{"formula": "ordered MoSe₀.₂₅S₁.₂₅Te₀.₅", "case": "two-dimensional crystal", "xc": "HSE06", "remark": "doubtful", "ionization potential [eV]": 5.9}